Crystal; System; Functional; Remark; Result
amorphous 1:3:6 indium-gallium-zinc oxide; "O atom (bonded to 2 Ga and 1 Zn; 3.11 Å from the defect) at an O vacancy holding one H (charge -1; as H on metal; the missing O was bonded to 2 Ga and 1 Zn; nearest metals Ga at 1.8 Å, Zn at 2.0 Å, Ga at 2.4 Å, Zn at 2.5 Å and Zn at 3.1 Å)"; HSE06 on r2SCAN geometries; "such values missed their lab check; a learned potential made the glass; it may ionize in a larger cell; metals trap two of the electrons, and in HSE06 such forms are almost never as stable as charge +1"; ¹⁷O quadrupole coupling constant (C_Q) 5.29 MHz
amorphous ternary oxide containing indium and gallium in a mole ratio of 3 to 1; O atom (bonded to 4 In at 2.08 to 2.28 Å), no defects, quench #1; r2SCAN with semicore states; "such values missed their lab check; a learned potential made the glass"; ¹⁷O quadrupole coupling constant (C_Q) 1.62 MHz
non-crystalline InGaZnO4 formed by cooling at 3 kelvin per picosecond; "O atom (bonded to 1 In, 1 Ga and 2 Zn; 3.11 Å from the defect) at an O vacancy holding one H (charge +1; as H on metal; the missing O was bonded to 1 In, 1 Ga and 2 Zn; nearest metals Ga at 1.9 Å, Zn at 2.1 Å, Zn at 2.5 Å, In at 2.6 Å and Ga at 3.5 Å)"; HSE06 on r2SCAN geometries; "such values missed their lab check; a learned potential made the glass"; ¹⁷O quadrupole coupling constant (C_Q) 2.41 MHz
amorphous In-Ga-Zn oxide (In:Ga:Zn = 2:1:2); "O atom (bonded to 2 In and 2 Zn; 3.07 Å from the defect) at an O vacancy holding one H (charge +1; as H on metal; the missing O was bonded to 2 Ga and 1 Zn; nearest metals Ga at 1.8 Å, Zn at 2.1 Å, Ga at 2.3 Å, Zn at 2.9 Å and In at 3.2 Å)"; LAK on r2SCAN geometries; "such values missed their lab check; a learned potential made the glass"; ¹⁷O quadrupole coupling constant (C_Q) -2.87 MHz
amorphous 1:2:1 indium-gallium-zinc oxide; "O atom (bonded to 3 In and 1 Ga; 2.59 Å from the defect) at an O vacancy holding one H (charge -1; as H on metal; the missing O was bonded to 1 In, 2 Ga and 1 Zn; nearest metals Ga at 1.8 Å, In at 2.0 Å, In at 2.2 Å, Zn at 2.5 Å and In at 3.2 Å)"; LAK on r2SCAN geometries; "such values missed their lab check; a learned potential made the glass; the structure isn't a minimum in HSE06; metals trap two of the electrons, and in HSE06 such forms are almost never as stable as charge +1"; ¹⁷O quadrupole coupling constant (C_Q) 1.64 MHz
amorphous 3:1:2 indium-gallium-zinc oxide; "O atom (bonded to 2 In, 1 Ga and 1 Zn; 3.50 Å from the defect) at interstitial H (charge -1; as a hydroxyl; nearest metals Zn at 2.3 Å, Ga at 2.4 Å, Zn at 2.7 Å, In at 2.8 Å and Ga at 2.8 Å)"; r2SCAN; "such values missed their lab check; a learned potential made the glass; it may ionize in a larger cell; metals trap two of the electrons, and in HSE06 such forms are almost never as stable as charge +1; includes a lasting rearrangement of the glass"; "¹⁷O quadrupole coupling constant (C_Q) -1.93 MHz; asymmetry parameter of the nuclear quadrupole interaction 0.89"
amorphous 5:1:6 indium-gallium-zinc oxide; "O atom (bonded to 2 In, 1 Ga and 1 Zn; 2.22 Å from the defect) at interstitial H (charge -1; as a hydroxyl; nearest metals Zn at 2.4 Å, Zn at 2.5 Å, In at 2.6 Å, In at 2.6 Å and In at 3.1 Å)"; HSE06 on r2SCAN geometries; "such values missed their lab check; a learned potential made the glass; it may ionize in a larger cell; metals trap two of the electrons, and in HSE06 such forms are almost never as stable as charge +1; includes a lasting rearrangement of the glass"; ¹⁷O quadrupole coupling constant (C_Q) 2.88 MHz
amorphous ternary oxide containing indium and zinc in a mole ratio of 1 to 1; "O atom (bonded to 3 In; 3.77 Å from the defect) at an O vacancy (charge 0; the missing O was bonded to 4 In; nearest metals In at 1.7 Å, In at 2.2 Å, In at 2.3 Å, In at 2.6 Å and Zn at 3.1 Å)"; r2SCAN; "such values missed their lab check; a learned potential made the glass; includes a lasting rearrangement of the glass"; "¹⁷O quadrupole coupling constant (C_Q) 5.47 MHz; asymmetry parameter of the nuclear quadrupole interaction 0.26"
amorphous In-Ga-Zn oxide (In:Ga:Zn = 4:1:1); O atom (bonded to 2 In and 1 Zn at 1.96 to 2.07 Å), defect-free, quenched sample 2; r2SCAN; "such values missed their lab check; a learned potential made the glass"; "¹⁷O quadrupole coupling constant (C_Q) 5.41 MHz; asymmetry parameter of the nuclear quadrupole interaction 0.64"
amorphous In-Ga-Zn oxide (In:Ga:Zn = 1:1:2); "O atom (bonded to 1 In and 3 Zn; 2.95 Å from the defect) at an O vacancy (charge +2; the missing O was bonded to 2 In and 2 Zn; nearest metals Zn at 2.1 Å, In at 2.1 Å, In at 2.5 Å, Zn at 2.7 Å and Zn at 3.3 Å)"; r2SCAN; "such values missed their lab check; a learned potential made the glass"; "¹⁷O quadrupole coupling constant (C_Q) -3.44 MHz; asymmetry parameter of the nuclear quadrupole interaction 0.40"
amorphous ternary oxide containing indium and zinc in a mole ratio of 5 to 1; "O atom (bonded to 2 In and 2 Zn; 2.93 Å from the defect) at an O vacancy (charge 0; the missing O was bonded to 4 In; nearest metals In at 2.1 Å, In at 2.2 Å, In at 2.6 Å, In at 2.7 Å and Zn at 3.3 Å)"; r2SCAN; "such values missed their lab check; a learned potential made the glass; the structure isn't a minimum in HSE06"; "¹⁷O quadrupole coupling constant (C_Q) 1.79 MHz; asymmetry parameter of the nuclear quadrupole interaction 0.57"
amorphous In-Ga-Zn oxide (In:Ga:Zn = 1:3:2); O atom (bonded to 1 In, 1 Ga and 1 Zn at 1.85 to 2.14 Å), defect-free, quenched sample 1; r2SCAN with semicore states; "such values missed their lab check; a learned potential made the glass"; ¹⁷O quadrupole coupling constant (C_Q) 4.74 MHz
amorphous In-Ga-Zn oxide (In:Ga:Zn = 2:1:1); O atom (bonded to 2 In and 1 Zn at 1.90 to 2.06 Å), defect-free, quenched sample 1; r2SCAN with semicore states; "such values missed their lab check; a learned potential made the glass"; ¹⁷O quadrupole coupling constant (C_Q) 4.76 MHz
amorphous ternary oxide containing indium and gallium in a mole ratio of 1 to 1; "O atom (bonded to 3 In and 1 Ga; 3.01 Å from the defect) at interstitial H (charge +1; as a hydroxyl; nearest metals Ga at 2.4 Å, In at 2.6 Å, In at 2.6 Å, In at 2.9 Å and In at 3.2 Å)"; LAK on r2SCAN geometries; "such values missed their lab check; a learned potential made the glass"; ¹⁷O quadrupole coupling constant (C_Q) -2.64 MHz
amorphous In-Ga-Zn oxide (In:Ga:Zn = 2:2:1); O atom (bonded to 2 In, 1 Ga and 1 Zn at 1.91 to 2.54 Å), defect-free, quenched sample 3; r2SCAN with semicore states; "such values missed their lab check; a learned potential made the glass"; ¹⁷O quadrupole coupling constant (C_Q) 3.87 MHz
amorphous ternary oxide containing indium and gallium in a mole ratio of 1 to 2; "O atom (bonded to 2 In and 1 Ga; 3.50 Å from the defect) at interstitial H (charge +1; as a hydroxyl; nearest metals Ga at 2.5 Å, In at 2.6 Å, In at 2.6 Å, In at 2.9 Å and In at 2.9 Å)"; HSE06 on r2SCAN geometries; "such values missed their lab check; a learned potential made the glass; includes a lasting rearrangement of the glass"; ¹⁷O quadrupole coupling constant (C_Q) 5.54 MHz
amorphous ternary oxide containing indium and zinc in a mole ratio of 1 to 5; "O atom (bonded to 3 Zn; 2.78 Å from the defect) at an O vacancy holding one H (charge -1; as H on metal; the missing O was bonded to 4 Zn; nearest metals Zn at 1.8 Å, Zn at 1.9 Å, Zn at 2.2 Å, Zn at 2.8 Å and Zn at 3.4 Å)"; LAK on r2SCAN geometries; "such values missed their lab check; a learned potential made the glass; it may ionize in a larger cell; metals trap two of the electrons, and in HSE06 such forms are almost never as stable as charge +1"; ¹⁷O quadrupole coupling constant (C_Q) 2.98 MHz
amorphous 4:2:3 indium-gallium-zinc oxide; "O atom (bonded to 3 In and 1 Ga; 2.82 Å from the defect) at an O vacancy holding two H (charge 0; as two H on metals; the missing O was bonded to 3 In and 1 Zn; nearest metals Zn at 2.1 Å, In at 2.2 Å, In at 2.3 Å, In at 2.5 Å and Zn at 3.1 Å)"; r2SCAN; "such values missed their lab check; a learned potential made the glass"; "¹⁷O quadrupole coupling constant (C_Q) -1.67 MHz; asymmetry parameter of the nuclear quadrupole interaction 0.68"
amorphous 10:1:1 indium-gallium-zinc oxide; O atom (bonded to 3 In and 1 Zn at 1.92 to 2.28 Å), no defects, quench #1; HSE06 on r2SCAN geometries; "such values missed their lab check; a learned potential made the glass"; ¹⁷O quadrupole coupling constant (C_Q) -2.80 MHz
amorphous ternary oxide containing indium and gallium in a mole ratio of 2 to 1; "O atom (bonded to 2 In and 1 Ga; 3.58 Å from the defect) at an O vacancy holding one H (charge +1; as H on metal; the missing O was bonded to 1 In and 2 Ga; nearest metals Ga at 2.1 Å, Ga at 2.5 Å, In at 3.1 Å, Ga at 3.2 Å and Ga at 3.6 Å)"; LAK on r2SCAN geometries; "such values missed their lab check; a learned potential made the glass"; ¹⁷O quadrupole coupling constant (C_Q) 3.82 MHz
amorphous 1:1:4 indium-gallium-zinc oxide; "O atom (neighbours Zn at 1.90 Å (which has 3 O), Ga at 1.93 Å (5 O), In at 2.16 Å (4 O); 2.15 Å from the defect) at an O vacancy (charge +2; the missing O was bonded to 1 In and 3 Zn; nearest metals In at 1.6 Å, Zn at 2.5 Å, Zn at 2.5 Å, Zn at 2.7 Å and Ga at 3.0 Å)"; HSE06 on r2SCAN geometries; "such values missed their lab check; a learned potential made the glass"; "¹⁷O quadrupole coupling constant (C_Q) 5.96 MHz; asymmetry parameter of the nuclear quadrupole interaction 0.65"
amorphous ternary oxide containing gallium and zinc in a mole ratio of 5 to 1; "O atom (bonded to 3 Ga; 2.56 Å from the defect) at an O vacancy holding two H (charge 0; as two H on metals; the missing O was bonded to 2 Ga and 2 Zn; nearest metals Zn at 1.8 Å, Ga at 2.0 Å, Ga at 2.1 Å, Zn at 2.3 Å and Ga at 3.3 Å)"; HSE06 on r2SCAN geometries; "such values missed their lab check; a learned potential made the glass"; ¹⁷O quadrupole coupling constant (C_Q) 6.19 MHz
amorphous ternary oxide containing indium and zinc in a mole ratio of 2 to 1; O atom (bonded to 1 In and 3 Zn at 1.88 to 2.25 Å), no defects, quench #2; r2SCAN with semicore states; "such values missed their lab check; a learned potential made the glass"; ¹⁷O quadrupole coupling constant (C_Q) 2.23 MHz